We ran r²SCAN on CaAuZnAl2 (I4mm) and found that its bulk modulus is 78 GPa.
We ran r²SCAN on Mg2AgAu3 (P4/mmm, tetragonal) and found that its bulk modulus is 102 GPa.
We ran r²SCAN on CrNi2Pd (P4/mmm, tetragonal) and found that its bulk modulus is 175 GPa.
We ran r2SCAN+U on LaMgCrSnO6 (Pc, monoclinic) and found that its bulk modulus is 180 GPa.